1. AlYPd₂ [P4/mmm]: r2SCAN meta-GGA Drude plasma energy (mean over directions) 5.870 eV, Drude plasma energy (in the basal plane) 5.825 eV, Drude plasma energy (along c) 5.959 eV, resistivity times mean free path, ρλ (mean over directions) 10.45 10⁻¹⁶ Ω m², resistivity times mean free path, ρλ (in the basal plane) 10.73 10⁻¹⁶ Ω m², resistivity times mean free path, ρλ (along c) 9.917 10⁻¹⁶ Ω m²
2. ScZrRuRh [P4mm]: r2SCAN+rVV10 Drude plasma energy (mean over directions) 3.607 eV, Drude plasma energy (in the basal plane) 3.875 eV, resistivity times mean free path, ρλ (mean over directions) 20.94 10⁻¹⁶ Ω m², resistivity times mean free path, ρλ (in the basal plane) 17.45 10⁻¹⁶ Ω m², resistivity times mean free path, ρλ (along c) 34.93 10⁻¹⁶ Ω m²
3. V₃PtN [Pm3̄m]: DFT (PBEsol) Drude plasma energy (mean over directions) 4.674 eV, resistivity times mean free path, ρλ (mean over directions) 7.567 10⁻¹⁶ Ω m², Poisson's ratio (Hill average) 0.283, longitudinal speed of sound in a polycrystal 6.688 km/s, transverse speed of sound in a polycrystal 3.679 km/s, elastic Debye temperature 537.0 K
4. AuCu4In [F-43m]: DFT (PBEsol) Drude plasma energy (mean over directions) 6.931 eV, resistivity times mean free path, ρλ (mean over directions) 9.204 10⁻¹⁶ Ω m², Poisson's ratio (Hill average) 0.361, longitudinal speed of sound in a polycrystal 4.167 km/s, transverse speed of sound in a polycrystal 1.941 km/s, elastic Debye temperature 271.3 K
5. Sr₄Ag [Pm3̄m]: r2SCAN meta-GGA Drude plasma energy (mean over directions) 3.067 eV, resistivity times mean free path, ρλ (mean over directions) 25.75 10⁻¹⁶ Ω m²
6. TaIrCu₄ [F4̄3m]: r2SCAN meta-GGA (remark: doubtful: two programs disagree under PBEsol) Drude plasma energy (mean over directions) 2.042 eV, resistivity times mean free path, ρλ (mean over directions) 45.52 10⁻¹⁶ Ω m²
7. La₂Al₃Ge [Pmm2]: DFT (PBEsol) Drude plasma energy (mean over directions) 3.021 eV, resistivity times mean free path, ρλ (mean over directions) 25.00 10⁻¹⁶ Ω m²
8. AgPtPd₂ [P4/mmm]: r2SCAN meta-GGA Drude plasma energy (mean over directions) 6.475 eV, Drude plasma energy (in the basal plane) 6.158 eV, Drude plasma energy (along c) 7.065 eV, resistivity times mean free path, ρλ (mean over directions) 7.139 10⁻¹⁶ Ω m², resistivity times mean free path, ρλ (in the basal plane) 7.860 10⁻¹⁶ Ω m², resistivity times mean free path, ρλ (along c) 6.033 10⁻¹⁶ Ω m²